{"formula": "bare Cu(100) slab", "case": "surface Cu atom (bonded to 8 Cu, and to C of the adsorbate; 0.1 Å above the adsorbate-free surface's top heavy atom) beside intact adsorbed acetylacetone (enol), adsorbate coverage of 0.99 per nm²", "xc": "r2SCAN+rVV10", "shortest bond length Cu-Cu [Å]": 2.51, "longest bond length Cu-Cu [Å]": 2.58, "bond length Cu-C (to the adsorbate) [Å]": 2.06}